DFT results

formula & case & method & remark & result \\
\hline
β-phase Ga2O3 (C2/m) at a doping level of 3.2×10²¹ cm⁻³ (Sb substituting for 8.33% of the Ga atoms) & periodic neutral impurity centers of C_1h symmetry, 6 O in the first coordination shell, pristine r2SCAN lattice vectors, non-SOC calculation & r²SCAN & not checked against measurements; one dopant per cell can't show mixed charge states & number of mobile carriers per dopant in the bands of the host 0.00 \\
3C-SiC (F-43m) at a substitutional Ge doping level of 7.6×10²⁰/cm³ (1.56% of C sites) & periodic dopants in the neutral charge state, lattice vectors of the r2SCAN-relaxed undoped host, spin-orbit effects omitted & r²SCAN & not checked against measurements & number of mobile carriers per dopant in the bands of the host 0.00 \\
4H-SiC (P63mc) with Sn on 0.781% of the Si sites (3.8×10²⁰ cm⁻³) & periodic array of neutral dopants, site beside 4 C (hexagonal), at the undoped r2SCAN lattice, site symmetry 3m, no spin-orbit coupling & r²SCAN & not checked against measurements; another form is close in energy, and other methods may prefer it & number of mobile carriers per dopant in the bands of the host 0.00 \\
zinc-blende SiC (3C, F-43m) with 3.12% In substitution on the C sublattice (1.5×10²¹ dopants/cm³) & periodic dopants in the neutral charge state, lattice vectors of the r2SCAN-relaxed undoped host, spin-orbit effects omitted & HSE06 on r²SCAN geometries & not checked against measurements; one dopant per cell can't show mixed charge states & number of mobile carriers per dopant in the bands of the host 0.00 \\
Te-doped 4H-SiC (P6₃mc, 3.0×10²¹ cm⁻³, 6.25% of C sites substituted) & periodic neutral impurity centers of 3m symmetry, hexagonal site with a first shell of 4 Si, pristine r2SCAN lattice vectors, non-SOC calculation & LAK on r²SCAN geometries & not checked against measurements; another form is close in energy, and other methods may prefer it; one dopant per cell can't show mixed charge states & number of mobile carriers per dopant in the bands of the host 0.00 \\
ZnO (hexagonal, P63mc) with 6.25% S occupancy on the O site (2.6×10²¹ cm⁻³) & periodic dopants in the neutral charge state, lattice vectors of the r2SCAN-relaxed undoped host, spin-orbit effects omitted & r²SCAN & not checked against measurements & number of mobile carriers per dopant in the bands of the host 0.00 \\
Si (Fd-3m) with Sn on 0.463% of the Si sites (2.3×10²⁰ cm⁻³) & periodic array of neutral dopants, at the undoped r2SCAN lattice, no spin-orbit coupling & LAK on r²SCAN geometries & not checked against measurements & number of mobile carriers per dopant in the bands of the host 0.00 \\
SnO2 (tetragonal, P42/mnm) with 4.17% Zr occupancy of the Sn site (1.1×10²¹ cm⁻³) & periodic dopants in the neutral charge state, lattice vectors of the r2SCAN-relaxed undoped host, spin-orbit effects omitted & LAK on r²SCAN geometries & not checked against measurements & number of mobile carriers per dopant in the bands of the host 0.00 \\
GaN (hexagonal, P63mc) with 6.25% Ge occupancy on the N site (2.7×10²¹ cm⁻³) & periodic dopants in the neutral charge state, lattice vectors of the r2SCAN-relaxed undoped host, spin-orbit effects omitted & LAK on r²SCAN geometries & not checked against measurements; one dopant per cell can't show mixed charge states & number of mobile carriers per dopant in the bands of the host 0.00 \\
C-doped SiGe (F-43m, 7.3×10²⁰ cm⁻³, 3.12% of Si sites substituted) & ordered alloy supercell, periodic charge-neutral doping, pristine r2SCAN lattice constants, SOC not included & LAK on r²SCAN geometries & not checked against measurements & number of mobile carriers per dopant in the bands of the host 0.00 \\
InP (F-43m) with C on 3.12% of the In sites (6.1×10²⁰ cm⁻³) & periodic array of neutral dopants, at the undoped r2SCAN+rVV10 lattice, site symmetry 3m, no spin-orbit coupling & r²SCAN & not checked against measurements; another form is close in energy, and other methods may prefer it; one dopant per cell can't show mixed charge states & number of mobile carriers per dopant in the bands of the host 0.00 \\
Bi-doped GaAs (F-43m, 3.4×10²⁰ cm⁻³, 1.56% of As sites substituted) & periodic dopants in the neutral charge state, lattice vectors of the r2SCAN-relaxed undoped host, spin-orbit effects omitted & r²SCAN & not checked against measurements & number of mobile carriers per dopant in the bands of the host 0.00 \\
Sn-doped 4H-SiC (P6₃mc, 3.0×10²¹ cm⁻³, 6.25% of Si sites substituted) & periodic neutral impurity centers of 3m symmetry, hexagonal site with a first shell of 4 C, pristine r2SCAN lattice vectors, non-SOC calculation & TASK on r²SCAN geometries & not checked against measurements; another form is close in energy, and other methods may prefer it & number of mobile carriers per dopant in the bands of the host 0.00 \\
zinc-blende SiC (3C, F-43m) with 3.12% Ga substitution on the C sublattice (1.5×10²¹ dopants/cm³) & periodic dopants in the neutral charge state, lattice vectors of the r2SCAN-relaxed undoped host, spin-orbit effects omitted & r²SCAN & not checked against measurements; one dopant per cell can't show mixed charge states & number of mobile carriers per dopant in the bands of the host 0.00 \\
SnO2 (tetragonal, P42/mnm) with 4.17% Ge occupancy of the Sn site (1.1×10²¹ cm⁻³) & periodic dopants in the neutral charge state, lattice vectors of the r2SCAN-relaxed undoped host, spin-orbit effects omitted & LAK on r²SCAN geometries & not checked against measurements & number of mobile carriers per dopant in the bands of the host 0.00 \\
zinc-blende SiC (3C, F-43m) with 3.7% In substitution on the C sublattice (1.8×10²¹ dopants/cm³) & periodic dopants in the neutral charge state, lattice vectors of the r2SCAN-relaxed undoped host, spin-orbit effects omitted & r²SCAN & not checked against measurements; one dopant per cell can't show mixed charge states & number of mobile carriers per dopant in the bands of the host 0.00 \\
4H-SiC (P63mc) with Ge on 1.56% of the Si sites (7.6×10²⁰ cm⁻³) & periodic array of neutral dopants, site beside 4 C (hexagonal), at the undoped r2SCAN lattice, site symmetry 3m, no spin-orbit coupling & HSE06 on r²SCAN geometries & not checked against measurements; another form is close in energy, and other methods may prefer it & number of mobile carriers per dopant in the bands of the host 0.00; calculated lowest unoccupied minus highest occupied band energy in the doped supercell over the k-point set 3.135 eV \\
Sn-substituted Ge (Fd-3m, dopant site fraction 3.12%, dopant density 1.4×10²¹ cm⁻³) & non-SOC calculation, ordered array of neutral impurities, host at its undoped r2SCAN lattice constants, conduction band edge defined at L & r²SCAN & not checked against measurements & number of mobile carriers per dopant in the bands of the host 0.00 \\
Si3Ge (P-4m2) with a substitutional Sn concentration of 2.5×10²⁰/cm³ (0.694% of Si lattice sites) & ordered alloy, periodic array of neutral dopants, site beside 2 Si and 2 Ge, at the undoped r2SCAN lattice, site symmetry mm2, no spin-orbit coupling & LAK on r²SCAN geometries & not checked against measurements; another form is close in energy, and other methods may prefer it & number of mobile carriers per dopant in the bands of the host 0.00 \\
Fd-3m Ge_(1−x)N_x with x = 1.56% (6.8×10²⁰ substitutional N atoms per cm³) & non-SOC calculation, ordered array of neutral impurities, host at its undoped r2SCAN lattice constants, conduction band edge defined at L & LAK on r²SCAN geometries & not checked against measurements; one dopant per cell can't show mixed charge states & number of mobile carriers per dopant in the bands of the host 0.00 \\
Pb-doped SiGe (F-43m, 6.25% of Ge sites substituted, 1.5×10²¹ cm⁻³) & ordered alloy supercell, periodic charge-neutral doping, pristine r2SCAN lattice constants, SOC not included & r²SCAN & not checked against measurements & number of mobile carriers per dopant in the bands of the host 0.00 \\
Fd-3m Si_(1−x)C_x with x = 1.56% (7.7×10²⁰ substitutional C atoms per cm³) & periodic dopants in the neutral charge state, lattice vectors of the r2SCAN-relaxed undoped host, spin-orbit effects omitted & HSE06 on r²SCAN geometries & not checked against measurements & number of mobile carriers per dopant in the bands of the host 0.00; calculated undoped host band gap 1.142 eV; calculated lowest unoccupied minus highest occupied band energy in the doped supercell over the k-point set 1.140 eV \\
InGaZnO4 (R3m) with B on 25% of the In sites (3.1×10²¹ cm⁻³) & crystal with Ga and Zn in separate layers, periodic array of neutral dopants, at the undoped r2SCAN lattice, site symmetry m, no spin-orbit coupling & TASK on r²SCAN geometries & not checked against measurements; the host is distorted throughout the cell & number of mobile carriers per dopant in the bands of the host 0.00 \\
Sn-doped SiGe (F-43m, 3.7×10²⁰ cm⁻³, 1.56% of Ge sites substituted) & ordered alloy supercell, periodic charge-neutral doping, pristine r2SCAN lattice constants, SOC not included & HSE06 on r²SCAN geometries & not checked against measurements & number of mobile carriers per dopant in the bands of the host 0.00; calculated undoped host band gap 1.092 eV; calculated lowest unoccupied minus highest occupied band energy in the doped supercell over the k-point set 1.080 eV \\
Fd-3m Si_(1−x)Ge_x with x = 0.781% (3.9×10²⁰ substitutional Ge atoms per cm³) & periodic dopants in the neutral charge state, lattice vectors of the r2SCAN-relaxed undoped host, spin-orbit effects omitted & TASK on r²SCAN geometries & not checked against measurements & number of mobile carriers per dopant in the bands of the host 0.00 \\
Fd-3m Si_(1−x)C_x with x = 1.85% (9.2×10²⁰ substitutional C atoms per cm³) & periodic dopants in the neutral charge state, lattice vectors of the r2SCAN-relaxed undoped host, spin-orbit effects omitted & r²SCAN & not checked against measurements & number of mobile carriers per dopant in the bands of the host 0.00 \\
4H-SiC (P63mc) with Sn on 0.781% of the C sites (3.8×10²⁰ cm⁻³) & periodic array of neutral dopants, site beside 4 Si (hexagonal), at the undoped r2SCAN lattice, site symmetry 3m, no spin-orbit coupling & LAK on r²SCAN geometries & not checked against measurements; another form is close in energy, and other methods may prefer it & number of mobile carriers per dopant in the bands of the host 0.00 \\
Ge-doped 4H-SiC (P6₃mc, 1.0×10²¹ cm⁻³, 2.08% of C sites substituted) & neutral dopants periodically arranged on quasi-cubic sites (4 Si neighbors, symmetry 3m), undoped lattice constants from r2SCAN, SOC omitted & LAK on r²SCAN geometries & not checked against measurements; another form is close in energy, and other methods may prefer it & number of mobile carriers per dopant in the bands of the host 0.00 \\
SiGe (F-43m) with Pb on 3.12% of the Si sites (7.3×10²⁰ cm⁻³) & ordered alloy, periodic array of neutral dopants, at the undoped r2SCAN lattice, no spin-orbit coupling & HSE06 on r²SCAN geometries & not checked against measurements & number of mobile carriers per dopant in the bands of the host 0.00; calculated undoped host band gap 1.091 eV; calculated lowest unoccupied minus highest occupied band energy in the doped supercell over the k-point set 1.021 eV \\
rhombohedral InGaZnO4 (R3m) with Ti substituting for 25% of the In (3.1×10²¹ dopants per cm³) & crystal with separate Ga and Zn layers, neutral dopants in a periodic supercell, undoped r2SCAN lattice parameters, without SOC & HSE06 on r²SCAN geometries & not checked against measurements; one dopant per cell can't show mixed charge states & number of mobile carriers per dopant in the bands of the host 0.00 \\
SnO2 (P42/mnm) at a substitutional Zr doping level of 8.6×10²⁰/cm³ (3.12% of Sn positions) & periodic dopants in the neutral charge state, lattice vectors of the r2SCAN-relaxed undoped host, spin-orbit effects omitted & LAK on r²SCAN geometries & not checked against measurements & number of mobile carriers per dopant in the bands of the host 0.00 \\
rhombohedral InGaZnO4 (R3m) with Sc substituting for 25% of the In (3.1×10²¹ dopants per cm³) & crystal with separate Ga and Zn layers, neutral dopants in a periodic supercell, undoped r2SCAN lattice parameters, without SOC & LAK on r²SCAN geometries & not checked against measurements & number of mobile carriers per dopant in the bands of the host 0.00 \\